DFT results

At the HSE06 hybrid DFT level, a sulfur–sulfur defect pair (S_N–S_N) in 2H-aluminum nitride (charge -1, spin 1/2, about Cs symmetry, nucleus: S with 4 Al at 2.21 to 2.37 Å, part of the defect, 3.35 Å from the atom with the most spin) (remark: the isotropic part lacks core polarization) shows an isotropic component of the sulfur-33 hyperfine interaction of 0.54 MHz and a b(³³S) [A∥ = a + 2b] of 0.07 MHz.

At the DD-PBE0 on HSE06 geometries level, a sulfur–iron defect pair (S_N–Fe_Ga) in wurtzite gallium nitride (charge 0, spin 2, about Cs symmetry, nucleus: S with 3 Ga at 2.23 to 2.24 Å and 1 Fe at 2.29 Å, part of the defect, 2.29 Å from the atom with the most spin) (remark: the isotropic part lacks core polarization) shows an isotropic component of the sulfur-33 hyperfine interaction of 12.0 MHz and a b(³³S) [A∥ = a + 2b] of 1.12 MHz.

At the r²SCAN on HSE06 geometries level, a sulfur–oxygen defect pair (S_C–O_C) in 4H-silicon carbide (4H polytype, charge +1, spin 1/2, on the hexagonal site of C and the hexagonal site of C, about C1 symmetry, nucleus: S with 4 Si at 2.15 to 2.48 Å, part of the defect, 3.61 Å from the atom with the most spin) (remark: probably depends on the cell's size; sensitive to the k-mesh; the isotropic part lacks core polarization) shows an isotropic component of the sulfur-33 hyperfine interaction of 2.46 MHz and a b(³³S) [A∥ = a + 2b] of 1.42 MHz.